Computed values

Calculations on a cobalt substitutional on boron (Co$_{\mathrm{B}}$) in cubic BN (charge 0, spin 1, about Cs symmetry, nucleus: B with 4 N at 1.51 to 1.57 Å, 2.63 Å from the atom with the most spin) with r2SCAN on HSE06 geometries yield a nuclear quadrupole coupling constant of ¹¹B of 0.25 MHz and a site spin magnetisation (Voronoi-cell integration) of 0.008 electrons.